Computed values

Sn2Ge2Si3 (Cm, no. 8), neutral Sn vacancy (VSn) (next to 3 Ge and 1 Sn), 42-atom supercell, elemental reference states by PBEsol (remark: doubtful) => formation energy 1.39 eV
TiVO4 (P212121, no. 19) by MACE-MPA-0 (machine-learned potential) => shear modulus (Hill average) 67.74 GPa, Young's modulus (Hill average) 179.9 GPa, highest zone-centre vibration of the computed cell 760.0 cm⁻¹, energy of mixing from TiO2 and VO2 in the Pbca structure 1.706 meV/atom, Poisson's ratio (Hill average) 0.328, longitudinal speed of sound in a polycrystal 8.019 km/s
YAl3O6 (C2/c, no. 15) by WC (remark: doubtful: it includes the strain energy of another functional's geometry) => formation energy -3.21 eV per atom
CrMn2Pt (P4/mmm, no. 123) by PET-OMat-S (machine-learned potential) => formation energy -0.21 eV per atom